Q: What does DFT (PBEsol) give for ZrNbGaC (P6̄m2)?
A: The bulk modulus is 166 GPa.

Task: estimate the r2SCAN+rVV10 result for Sn₂TiSSe₅ (P3m1).
Answer: bulk modulus 34 GPa

Task: estimate the r2SCAN meta-GGA result for LuFeNS (P4/mmm) (remark: not the ground state).
Answer: bulk modulus 125 GPa

Q: What does r2SCAN meta-GGA give for InGeBi (Cm)?
A: The bulk modulus is 35 GPa.

Q: What does PET-OMat-S (machine-learned potential) give for HfZnGa (P6₃/mmc)?
A: The bulk modulus is 114 GPa.

Q: What does PET-OMAD-S (machine-learned potential) give for ordered In₀.₆Ga₀.₄N (C2/m)?
A: The bulk modulus is 179 GPa.

Q: What does HSE06 hybrid DFT give for KScSSe (R3m)?
A: The bulk modulus is 48 GPa.

Q: What does r2SCAN meta-GGA give for Ta₂W₅ (R3̄m)?
A: The bulk modulus is 286 GPa.

Task: estimate the r2SCAN meta-GGA result for La₄Zn₃ (R3̄).
Answer: bulk modulus 43 GPa

Task: estimate the MACE-MPA-0 (machine-learned potential) result for Sc₂NAs (R3̄m).
Answer: bulk modulus 128 GPa

Q: What does MACE-MPA-0 (machine-learned potential) give for WFePt6 (P4/mmm)?
A: The bulk modulus is 276 GPa.

Task: estimate the DFT (PBEsol) result for Sr₂BiI (Imma).
Answer: bulk modulus 26 GPa